Calculated properties

- rhombohedral ordered Sn0.5Ge0.25Si0.25 (R3m): PBE N(E) within ~0.4 eV of E_F 0.213 states/eV per atom
- hexagonal WMo2C3 (P-6m2), neutral point defect H_i, 24-atom cell: PBEsol N(E) within ~0.4 eV of E_F 0.167 states/eV per atom
- TaNbN2 (Pmm2): PET-OMat-S (machine-learned potential) Voigt–Reuss–Hill shear modulus 216.4 GPa, polycrystalline Young's modulus (Hill) 532.6 GPa, ν_H 0.231, longitudinal wave velocity of the polycrystalline aggregate 7.377 km s⁻¹, transverse elastic wave velocity in the polycrystal 4.365 km s⁻¹, θ_D from elastic constants 646.6 K
- zincblende Si0.5Ge0.5(1 1 0), 6.0 Å film, hydrogen-capped: PW91 E_vac − E_VBM 4.70 eV
- tetragonal CoPtNi(1 1 0) (I4mm), 5.6 Å film: r2SCAN (remark: doubtful: it includes the strain energy of another functional's geometry) surface energy 2.25 J/m2
- Al2O3 (R-3), (11-20) surface, 4.8 Å film: PBE surface energy 1.35 J/m2; vs expt.: Al2O3 (phase not stated): mean surface energy = 0.905 J/m² (face)
- HfTiO4 (P21/m), neutral H interstitial, 24-atom cell: PBE maximum change in position of a host atom 0.234 Å
- D03 TaW3(1 1 0), 4.5 Å film: PBEsol surface energy 3.32 J/m2
- ordered Sc0.5Al0.5N, slab model of the (11-20) surface, about 9 Å thick ({110} on the underlying cubic axes), with In for the outermost Al: HSE06 CBM depth below vacuum 2.89 eV
- tetragonal TiNiSi4(1 0 1) (P4/mmm), 6.3 Å film: PBEsol surface energy 1.55 J/m2
- rocksalt ScP(0 0 1) (Fm-3m), 8.0 Å film: LDA surface energy 1.00 J/m2
- rhombohedral CaAl2SnO6 (R-3): PBEsol volume 12.4 A^3/atom